Simulation summary

r²SCAN gives the (0001) surface of Tl2Sc6Sb3Te6 in P-31m a surface energy of 0.14 J/m².
r²SCAN predicts that a (001)-oriented Nb4Mo7Au6Si20 surface in I4/mmm has a surface energy of 1.11 J/m².
r²SCAN gives a (201)-oriented Hf3As2 surface in Pnma a surface energy of 1.68 J/m².
r2SCAN+rVV10 gives a (10-1)-oriented Tl4SiCS6 surface in P-1 a surface energy of 0.25 J/m².
r²SCAN predicts that the (11-1) surface of Ba12V4O19 in C2/m has a surface energy of 0.57 J/m².
r2SCAN+rVV10 predicts that the (010) surface of Li2H3IO6 in P21/m has a surface energy of 0.49 J/m².
r²SCAN gives the (100) surface of Cu2HgSiTe2S2 in C2 (remark: may be polar) a surface energy of 0.81 J/m².
r2SCAN+rVV10 gives a (0001)-oriented Li3Ir surface in P-6m2 a surface energy of 0.64 J/m².